Computed values

Task: estimate the HISS result for interstitial O in HfZrO4 in Pc (net spin 0 μB at charge 0 and 1 μB at charge -1) (remark: a lower electronic state was found; one charge is never the lowest (negative U); from an extrapolated curve; such values missed their lab check).
Answer: structural relaxation energy of the q = -1 state from the atomic positions of the q = 0 state 4.44 eV and Huang–Rhys factor S for relaxation in charge state -1 from the geometry of charge state 0 99

Q: What does r2SCAN+rVV10//rev-vdW-DF2 give for the reaction Ta(HN(CH3)2)(N(CH3)2)4(NH)* → Ta(N(CH3)2)4(NH)* + HN(CH3)2* on N-terminated ε-TaN(10-11) (remark: this method puts whole depositions too far uphill)?
A: The ΔE of reaction with adsorbates at infinite separation is -3.20 eV.

Task: estimate the r2SCAN ΔSCF on HSE06 geometries result for a Zr atom (bonded to 6 O at 1.96 to 2.52 Å; 1.8 Å from the defect's centre; 2.3 Å into the amorphous Hf0.5Zr0.5O2 from the interface) at an O vacancy (charge +2; 2.7 Å into the amorphous Hf0.5Zr0.5O2 from the interface) in a stack of amorphous Hf0.5Zr0.5O2 on amorphous SiO2 (remark: atoms' shifts narrowly missed their lab check; one small model of the interface; includes a wider rearrangement of the stack; atoms move off their sites).
Answer: Zr 3d binding energy shift relative to the average inside the defect-free amorphous Hf<sub>0.5</sub>Zr<sub>0.5</sub>O<sub>2</sub> 0.48 eV

Q: What does RPBE + harmonic transition-state theory on rescaled r2SCAN geometries and vibrations give for fluorine hopping between interstitial positions in orthorhombic MoN in Pnma, no. 62 (in the slowest direction, along [100]) (remark: not checked against measurements; the small cell strains the saddle, raising its energy; most of the impurity would be trapped at vacancies, so a measured diffusivity would be lower)?
A: The log₁₀[D(100 °C)/(m² s⁻¹)] is -40.8, the log₁₀[D(400 °C)/(m² s⁻¹)] is -25.1, the log₁₀[D(800 °C)/(m² s⁻¹)] is -17.9, the diffusion E<sub>a</sub> (local Arrhenius slope, 400 °C) is 2.60 eV and the log₁₀ of the diffusivity prefactor in m²/s at 400 °C is -5.7.

Task: estimate the RPBE at r2SCAN's lattice result for the point defect Be<sub>Ga</sub> in wurtzite GaN (charge -1, C3v symmetry).
Answer: ⟨d(Be–N)⟩ over 4 N neighbors of the defect Be 1.807 angstrom

Q: What does r2SCAN+rVV10//rev-vdW-DF2 give for the Pt(111) surface reaction Pt(cod)* + O* → Pt(cyclo[CH<sub>2</sub>CH<sub>2</sub>CHCHCH<sub>2</sub>CHCHCH])* + OH* (cod: 1,5-cyclooctadiene) (remark: this method puts whole depositions too far uphill)?
A: The ΔE of reaction with adsorbates at infinite separation is 0.22 eV.

Task: estimate the LDA on r2SCAN+rVV10 geometries result for Ti in place of Al at the 180° domain wall on (10-10) in wurtzite AlN (the zigzag inversion boundary IDB*, charge +1, one defect per 185 Å² of wall, wall moving held flat) (remark: not checked against measurements).
Answer: intrinsic domain-wall motion barrier (no defect) for the same wall area 5.791 eV

Q: What does HSE06 ΔSCF give for a Zr atom (bonded to 6 O at 2.03 to 2.22 Å; 3.3 Å from the defect's centre; 3.7 Å into the amorphous ZrO2 from the interface) at an O vacancy (charge -2; 4.2 Å into the amorphous ZrO2 from the interface) in a stack of a-ZrO<sub>2</sub>/a-Al<sub>2</sub>O<sub>3</sub> stack (remark: atoms' shifts narrowly missed their lab check; one small model of the interface)?
A: The defect-induced shift in the Zr 3d binding energy of the same atom is -2.06 eV.

Task: estimate the ωB97M-V/C-PCM//B3LYP-D4 result for the cleavage of the Mo–O bond by aqueous F⁻ in the MoO<sub>2</sub>(OH)-OMoO<sub>2</sub>OH cluster model of MoO<sub>3</sub> (1 further explicit water, etchant at 1 mol/L, a path on which the metal first binds the new group) (remark: this method missed its lab check; includes the metal's uptake of water; the metal may hold too few waters; with so few waters the separated reactants lie too high, so the etchant seems too reactive; forms with a further bridge, which can be much lower, were left out).
Answer: Gibbs free energy of the reactant complex relative to the separated reactants at 25 °C -76.3 kJ/mol, activation free energy ΔG‡ from the isolated reactants to TS1 at 25 °C (H transfer with formation of the Mo-F bond) -70.8 kJ/mol, relative Gibbs energy ΔG of the intermediate (bond uncleaved, incoming non-water group bound to the metal, 25 °C, separated reactants as zero) -109.6 kJ/mol, Gibbs energy change from the separated reactants to transition state 2 (Mo–O bond scission accompanied by 2 hydrogen transfers) at 25 °C -67.2 kJ/mol and G<sub>rel</sub> of the product complex (25 °C, reference: infinitely separated reactants) -79.7 kJ/mol

Q: What does hybrid DFT (HSE06) give for the F<sub>C</sub>–V<sub>C</sub> pair in 4H-SiC in P6<sub>3</sub>mc, no. 186 (on the quasi-cubic site of C and the quasi-cubic site of C, net spin 0 μB at charge +3 and 1 μB at charge +2, in a metastable form at charge +3) (remark: such values missed their lab check)?
A: The emission FWHM at 0 K for electron capture in charge state +3 is 0.41 eV.

Q: What does hybrid DFT (HSE06) give for the point defect Rh<sub>Ga</sub> in monoclinic InGaZnO<sub>4</sub> in P2/m, no. 10 (Ga and Zn ordered in rows, charge -1, spin 1/2, about Cs symmetry, nucleus: O with 2 Zn at 1.92 Å, 1 Ga at 1.96 Å and 1 Rh at 2.25 Å, 2.25 Å from the atom with the most spin)?
A: The isotropic part of the ¹⁷O hyperfine tensor is -71.9 MHz, the uniaxial hyperfine constant b of the oxygen-17 nucleus (A∥ = a + 2b) is -14.4 MHz, the C<sub>Q</sub>(¹⁷O) is -0.65 MHz, the asymmetry of the EFG tensor is 0.29, the integrated spin magnetization in the atom's Voronoi volume is 0.088 electrons and the l = 0 projected spin population in the atom's PAW sphere is 0.009 electrons.

Task: estimate the DD-PBE0 on HSE06 geometries result for F on O's site next to N on O's site in ZrSiO4 in I41/amd (charge -1, spin 1/2, about Cs symmetry, nucleus: O with 1 Si at 1.62 Å and 2 Zr at 2.14 to 2.27 Å, 2.27 Å from the atom with the most spin) (remark: this charge is never the stable one).
Answer: isotropic part of the ¹⁷O hyperfine tensor 1.41 MHz, uniaxial hyperfine constant b of the oxygen-17 nucleus (A∥ = a + 2b) -0.76 MHz, C<sub>Q</sub>(¹⁷O) -3.23 MHz and integrated spin magnetization in the atom's Voronoi volume 0.010 electrons

Task: estimate the DFT (r2SCAN) result for V_Ga at the As core of the Lomer edge dislocation in cubic GaAs in F-43m, no. 216 (Burgers vector 1/2⟨110⟩, line along ⟨110⟩, glide plane (001), core structure: 5/7 ring, one defect per 16.0 Å of line) (remark: this method missed its lab check in Si; includes the potential of a charged line, which depends on the cell; the crystal between the cell's cores is strongly sheared).
Answer: binding energy to the dislocation in charge state -1 (positive = attractive) 1.91 eV, binding energy to the dislocation in charge state -2 (positive = attractive) 1.56 eV and binding energy to the dislocation in charge state -3 (positive = attractive) 2.01 eV

Q: What does rev-vdW-DF2 give for the reaction Rh(C2H4)2(Cp)* + O* → Rh(cyclo[CCHCHCHCH])(C2H4)2* + OH* on Rh(100)?
A: The stretched C-H bond length in the TS geometry (bond breaking) is 1.52 angstrom, the H–O distance in the transition state, forming bond is 1.13 angstrom, the ν‡ (magnitude of the imaginary frequency, fixed slab) is 749 cm-1, the total net Bader charge of the adsorbed species in the TS geometry is -0.96 e and the change in forward activation energy on including zero-point energy is -0.13 eV.

Task: estimate the harmonic transition-state theory on r2SCAN+rVV10//rev-vdW-DF2 result for Rh(CO)<sub>2</sub>* ⟶ Rh(CO)* + CO* on Al/Rh-terminated RhAl(110) with an Al(CH<sub>3</sub>) areal density of 5.9 per nm² (1.01 nm² cell) (remark: the same calculation in rev-vdW-DF2 missed its lab check on clean surfaces' barriers; the saddle has no imaginary mode on a rigid slab).
Answer: log10 k<sub>f</sub>(200 °C) in s⁻¹ 7.9, log10 k<sub>f</sub>(300 °C) in s⁻¹ 8.8 and log10 k<sub>f</sub>(400 °C) in s⁻¹ 9.4

Q: What does r2SCAN with semicore states give for an In atom (bonded to 5 O at 2.04 to 2.20 Å) in amorphous oxide with a metal composition of In:Ga:Zn = 2:1:2 (defect-free, quenched sample 6) (remark: such values missed their lab check, which had only other elements; a learned potential made the glass)?
A: The indium-115 quadrupolar coupling C_Q is 272 MHz.